{"compound": "Ta2PdS4Se2", "system": "two-dimensional structure, +1% in-plane biaxial strain", "method": "DFT-PBEsol", "vacuum work function [eV]": 5.68}
{"compound": "ZrMo3C2N2", "space_group": "P-3m1", "system": "+3% biaxial strain in the (11-20) plane", "method": "DFT-PBEsol", "volume [Å3/atom]": 11.1}